Simulation summary

At the rev-vdW-DF2 level, Mg2Rh (space group P-62m) shows a N(E) within ~0.2 eV of EF of 0.350 states/eV per atom.

At the OFR2 level, the (010) face of CaAg3Ga3 (space group P2_1/m) (8.7 Å slab) shows a N(E) within ~0.2 eV of EF of 0.424 states/eV per atom.

According to PBEsol+SOC, U2N2Te (space group I4/mmm) has a N(E) within ~0.2 eV of EF of 1.560 states/eV per atom, a largest on-site spin moment of 1.573 μB and a maximum on-site orbital magnetic moment (absolute value) of 1.749 μB.

At the PBEsol level, the (010) face of FeNi5 (space group Cmmm) (20.8 Å slab) shows a N(E) within ~0.2 eV of EF of 0.978 states/eV per atom, a spin polarization near EF of -67.11 % and a largest on-site spin moment of 2.803 μB.